First-principles data

## Sr3RhIn3Sn2 in P-62m, (10-10) surface, 20.0 Å film
PBEsol results
remark: doubtful
density of electronic states g(E) within roughly 0.2 eV on either side of the Fermi level: 0.672 states/eV per atom